{"formula": "HfAuCuAl", "sg": "F-43m", "xc": "HISS", "elastic constant C44 [GPa]": 58.24, "isotropic Poisson ratio (VRH)": 0.379, "v_L (polycrystal) [km/s]": 4.160, "polycrystalline transverse sound velocity [km/s]": 1.839, "Debye temperature from elastic constants [K]": 243.3}
{"formula": "Ca4Al6O13", "sg": "I-43m", "xc": "HSE12s", "lowest optical-branch frequency at the BZ center (negative for an imaginary mode) [1/cm]": 77.01}
{"formula": "BeTe", "sg": "Fm-3m", "xc": "rSCAN", "cell volume per atom [Å³ per atom]": 19.3}
{"formula": "Sr2ZnPAs", "sg": "Cmc21", "xc": "DFT-PBEsol", "formation energy from the elements [eV/atom]": -0.97}
{"formula": "AuAgBr3Cl", "sg": "Cc, no. 9", "xc": "SevenNet-0+D3(BJ) (machine-learned potential)", "cell volume per atom [Å³ per atom]": 26.4}
{"formula": "HgLiFrS2", "sg": "I-4m2, no. 119", "xc": "PET-MAD-S 1.6+D3(BJ) (machine-learned potential)", "remark": "without LO-TO splitting", "highest-frequency Γ mode without LO–TO splitting [1/cm]": 292}
{"formula": "ZnRhIr2", "sg": "I-4m2, no. 119", "xc": "DFT-PBEsol", "bulk modulus B [GPa]": 288}
{"formula": "HfPtZn", "sg": "Cmcm", "xc": "DFT-PBEsol", "cell volume per atom [Å³ per atom]": 16.8}
{"formula": "BaPdSnSi2", "sg": "I4mm", "xc": "DFT (r2SCAN)", "ρλ product along [001] [10⁻¹⁶ Ω m²]": 25.16}
{"formula": "Co2C", "sg": "Pnnm, no. 58", "case": "-2.25% biaxial strain in the (001) plane, other dimensions held", "xc": "DFT (r2SCAN)", "average nearest-neighbor distance [Å]": 1.844, "minimum distance from C to its nearest neighbors [Å]": 1.844, "distance from C to its farthest first-shell neighbor [Å]": 1.869}
{"formula": "CdHOBr", "sg": "P6_3mc, no. 186", "xc": "DFT (r2SCAN)", "remark": "without LO-TO splitting", "highest-frequency Γ mode without LO–TO splitting [1/cm]": 3713}
{"formula": "InPbCsCl6", "sg": "P312, no. 149", "xc": "hybrid DFT (HSE06)", "remark": "without LO-TO splitting", "highest-frequency Γ mode without LO–TO splitting [1/cm]": 261}